Computed values

Within ωB97M-V//r²SCAN+rVV10, trimethylaluminium adsorbed on a full inhibitor layer of bis(dimethylamino)dimethylsilane (bound by SiMe2(NMe2)2 + H* → SiC4H12N* + C2H7N; 2.1 per nm²) on amorphous SiO$_{2}$ with 4.1 OH/nm² (cell footprint 1.45 nm²) (remark: not checked against measurements; one patch of a glass that a learned potential made; the slab has a lower form) is found to have an adsorption energy for molecular (undissociated) adsorption, negative if favorable of -1.30 eV.